First-principles data

orthorhombic HfZrAs (space group Pnma) | r2SCAN | density of states at the Fermi energy including spin-orbit interaction: 0.69 per eV per atom
orthorhombic WTcIr₂ (space group Cmcm) | r2SCAN | density of states at the Fermi energy including spin-orbit interaction: 0.51 per eV per atom
monoclinic Cs₂Tl₂Sb (space group C2/c) | r2SCAN+rVV10 | density of states at the Fermi energy including spin-orbit interaction: 0.17 per eV per atom
K2IrCl6 (space group Fm-3m) | r2SCAN+rVV10 | density of states at the Fermi energy including spin-orbit interaction: 0.38 per eV per atom | cohesive energy E_c including the spin-orbit interaction: 3.32 eV/atom
MgHfIn2 (space group P4/mmm) | r2SCAN | density of states at the Fermi energy including spin-orbit interaction: 0.32 per eV per atom
A15 V₃Ir | r2SCAN | density of states at the Fermi energy including spin-orbit interaction: 0.46 per eV per atom | cohesive energy E_c including the spin-orbit interaction: 5.64 eV/atom
TiIr6Zn5 (space group Immm) | r2SCAN | density of states at the Fermi energy including spin-orbit interaction: 0.41 per eV per atom | cohesive energy E_c including the spin-orbit interaction: 4.58 eV/atom
orthorhombic CsMnPaSe₃ (space group Cmcm) | r2SCAN+rVV10 | density of states at the Fermi energy including spin-orbit interaction: 0.16 per eV per atom
orthorhombic Sc₅Au₂Ga₂ (space group Cmce) | r2SCAN | density of states at the Fermi energy including spin-orbit interaction: 0.58 per eV per atom
tetragonal MgHfAgIn (space group P4mm) | r2SCAN | density of states at the Fermi energy including spin-orbit interaction: 0.50 per eV per atom
Ta5W4Au (space group P4/mmm) | r2SCAN | density of states at the Fermi energy including spin-orbit interaction: 0.84 per eV per atom
hexagonal W₂Mn₃Si (space group P6₃/mmc) | r2SCAN | density of states at the Fermi energy including spin-orbit interaction: 0.44 per eV per atom | cohesive energy E_c including the spin-orbit interaction: 5.06 eV/atom
triclinic Hg₂H₂F₇ (space group P1̄) | r2SCAN+rVV10 | density of states at the Fermi energy including spin-orbit interaction: 0.10 per eV per atom
cubic TaWCrMn (space group F4̄3m) | r2SCAN | density of states at the Fermi energy including spin-orbit interaction: 0.16 per eV per atom | cohesive energy E_c including the spin-orbit interaction: 5.41 eV/atom
tetragonal Pd₄Pt₅Ge₄ (space group I4/m) | r2SCAN | density of states at the Fermi energy including spin-orbit interaction: 0.37 per eV per atom
tetragonal La₂Pt₄Ga₃Sn (space group P4̄m2) | r2SCAN | density of states at the Fermi energy including spin-orbit interaction: 0.53 per eV per atom